We ran BLYP+D3 on Cs2PoI6 [I4/m, tetragonal] (+3% (001) biaxial strain) and found that its calculated bandgap energy is 1.17 eV.
When Al2Ru2La [I4/mmm, tetragonal] is calculated with DFT (r2SCAN), the ρλ along the c-axis is 9.948 10⁻¹⁶ Ω m².
When MgTaAu2 [Pmmm] is calculated with hybrid DFT (HSE06), the V/N is 17.4 Å3/atom.
When AuScGe [P6_3mc, hexagonal] (-1% [11-20] uniaxial strain) is calculated with hybrid DFT (HSE06), the electronic density of states near the Fermi level (within about 0.2 eV) is 0.221 states/eV per atom, the E_strain is 0.803 meV atom⁻¹ and the applied uniaxial stress (σ > 0 for tension) is -1.359 GPa.
When TiMoC2 [R3m] is calculated with mBEEF, the electronic density of states near the Fermi level (within about 0.2 eV) is 0.048 states/eV per atom.
We ran SevenNet-l3i5 (machine-learned potential) on Mn2CoGa [F-43m] and found that its softest optical mode frequency at q = 0 (negative if unstable) is 18.69 cm-1.
We ran DFT (PBEsol) on Mg2CaNSb [P4/mmm, tetragonal] and found that its G_Hill is 58.78 GPa, its modulus of elasticity (Hill average) is 139.2 GPa, its c11 is 138.1 GPa, its c12 is 61.55 GPa, its c13 is 28.67 GPa and its c33 is 148.7 GPa.
We ran MACE-MPA-0 (machine-learned potential) on SnGe4Si [Imm2] (at 3 GPa) and found that its V/N is 23.6 Å3/atom.
We ran DFT (r2SCAN) on HfNbV2C4 [Cmmm] and found that its V/N is 10.5 Å3/atom.
When Mg2As2S4BrCl [Cm] is calculated with DFT (PBEsol), the V/N is 21.1 Å3/atom.
When SnSrLi2Te3Se [Cm, monoclinic] is calculated with DFT (PBEsol), the bulk modulus K is 27 GPa.
When ScZnGaAl [Pmmm] is calculated with MS-PBEl (remark: doubtful: it includes the strain energy of another functional's geometry), the E_f is -0.47 eV per atom.